{"formula": "CrThO4", "sg": "I41/amd", "xc": "r2SCAN+U+rVV10", "theoretical Eg (direct) [eV]": 1.61}
{"formula": "wurtzite magnesium sulfide", "xc": "hybrid DFT (HSE06)", "theoretical Eg (direct) [eV]": 4.52, "density ρ [g cm⁻³]": 2.06, "expt.": "MgS (cubic, Fm-3m): density = 2.68 g/cm³ (theoretical density)"}
{"formula": "Li2BeF4", "sg": "Cmcm", "xc": "hybrid DFT (HSE06)", "theoretical Eg (direct) [eV]": 10.34}
{"formula": "lead selenide (PbSe)", "sg": "R3m", "xc": "hybrid DFT (HSE06)", "theoretical Eg (direct) [eV]": 1.38, "expt.": "PbSe (rocksalt, Fm-3m): smallest direct gap = 0.29 eV (300 K)"}